Computed values

At the LDA level, a neutral Mo monovacancy (V_Mo) in ordered W0.75Mo0.25C in P-6m2 (32-site supercell) shows a near-Fermi-level density of states (DOS, window half-width ≈ 0.4 eV) of 0.240 states/eV per atom.
At the r2SCAN level, Fe5Co6Ga in Immm shows a near-Fermi-level density of states (DOS, window half-width ≈ 0.4 eV) of 0.273 states/eV per atom, a spin polarization near the Fermi level of 3.46 % and a maximum spin magnetic moment on a single atom of 3.101 Bohr magnetons.
According to HISS, IrPt4Pd3 in C2/m has a near-Fermi-level density of states (DOS, window half-width ≈ 0.4 eV) of 0.955 states/eV per atom.
According to PBEsol, Pt2Ni in I4_1/amd has a near-Fermi-level density of states (DOS, window half-width ≈ 0.4 eV) of 1.476 states/eV per atom, a spin polarization near the Fermi level of -30.17 % and a maximum spin magnetic moment on a single atom of 0.701 Bohr magnetons.
At the r2SCAN level, a neutral Sn antisite on the Mg site (Sn_Mg) (14-fold site) in Mg4PdAg2Sn in R-3m (32-site supercell) shows a near-Fermi-level density of states (DOS, window half-width ≈ 0.4 eV) of 0.271 states/eV per atom.
At the OFR2 level, Ti3Mo2Pt in Cmmm shows a near-Fermi-level density of states (DOS, window half-width ≈ 0.4 eV) of 0.844 states/eV per atom.
According to HSE12, BaIn4Ga3 in P4/mmm has a near-Fermi-level density of states (DOS, window half-width ≈ 0.4 eV) of 0.269 states/eV per atom.
According to vdW-DF-C09, TiSnSe4 in C2/m has a near-Fermi-level density of states (DOS, window half-width ≈ 0.4 eV) of 0.419 states/eV per atom.